First-principles data

1. amorphous InGaZnO4 with a low mass density of 4.75 g cm⁻³, O atom (bonded to 1 In and 2 Zn; 3.29 Å from the defect) at interstitial H (charge -1; as a hydroxyl; nearest metals Zn at 2.6 Å, Zn at 2.6 Å, In at 2.7 Å, Ga at 2.8 Å and Ga at 3.1 Å): r2SCAN (remark: such values missed their lab check; a learned potential made the glass; metals trap two of the electrons, and in HSE06 such forms are almost never as stable as charge +1) ¹⁷O C_Q 5.29 MHz, EFG tensor asymmetry 0.59